DFT results

Compound  Case  Theory  Remark  Density of atomic contacts across the interface between film-side O and electrode-side Mo [per nm²]  Length of the shortest contact between oxygen in the film and molybdenum in the electrode [angstrom]  Mean interfacial bond length between film O and electrode Mo [angstrom]  Density of atomic contacts across the interface between film-side Zr and electrode-side Mo [per nm²]  Length of the shortest contact between zirconium in the film and molybdenum in the electrode [angstrom]  Mean interfacial bond length between film Zr and electrode Mo [angstrom]
short-circuited Mo(110)/ZrO2(001)/Mo(110) capacitor with a polar Pca2_1 film  8 cation planes thick, bcc Mo strained to fit the film, abrupt single-domain model, polarization counted from cubic fluorite, with 1 O removed for each outermost cation at its top interface, polarized away from the top interface, at the interface that the polarization points toward  r²SCAN+rVV10  not checked against measurements; the film reconstructed here  12.5  2.10  2.18  27.5  2.79  3.21